Calculated properties

A W-for-Mo substitution adjacent to a C-for-S substitution (W$_{Mo}$–C$_{S}$) in 2H-molybdenum disulfide (P6$_3$/mmc) (2H polytype, at the measured lattice, charge 0, Cs symmetry, local vibrational mode: the 2nd highest of 3) was studied in DFT-r2SCAN, where its vibrational frequency in the harmonic approximation equals 617 cm-1 and its harmonic wavenumber ν̃ with the defect's carbon-12 atom replaced by carbon-13 equals 595 cm-1. An Y vacancy defect (Vac$_{Y}$) in cubic yttrium oxide (Y site type: 6 × O at mean 2.28 Å, spin polarization 1 μB at q = -2 and 0 μB at q = -3) was studied in DFT-HSE06 (remark: one charge is never the lowest (negative U); the carrier changes its orbital on the way; the host also self-traps holes; such barriers missed their lab check, and real ones can be far lower), where its Marcus barrier for hole capture in charge state -3 equals 0.04 eV. Zn$_2$SnO$_4$ (P$_{4122}$) with Mo at 3.1×10²¹ cm⁻³ on 12.5% of Zn sites (periodic neutral impurity centers, 6 O in the first coordination shell, pristine r2SCAN lattice vectors, non-SOC calculation) was studied in HSE06 on r2SCAN geometries (remark: not checked against measurements; the valence band edge is ill-defined), where its calculated band centre of the majority-spin Mo d impurity band in the band gap above the VBM equals 1.93 eV, its calculated onset of the majority-spin Mo d-derived gap states above the VBM equals 1.53 eV, its calculated top of the majority-spin Mo d level in the gap above the valence band edge equals 2.13 eV, its majority-spin in-gap Mo d level occupation equals 100 % and its fraction on Mo of the majority-spin Mo d level in the gap equals 78 %. gaseous Cr(OH)2 (name: dihydroxochromium) was studied in G0W0@ωB97X-D3(BJ)//ωB97X-D3(BJ) (remark: not checked against measurements), where its electron binding energy of occupied level 1, numbered downward from the highest with degenerate levels taken together equals 8.6 eV, its electron binding energy of occupied level 2, numbered downward from the highest with degenerate levels taken together equals 9.3 eV, its electron binding energy of occupied level 3, numbered downward from the highest with degenerate levels taken together equals 10.1 eV, its electron binding energy of occupied level 4, numbered downward from the highest with degenerate levels taken together equals 10.2 eV, its electron binding energy of occupied level 5, numbered downward from the highest with degenerate levels taken together equals 11.4 eV and its electron binding energy of occupied level 6, numbered downward from the highest with degenerate levels taken together equals 11.5 eV.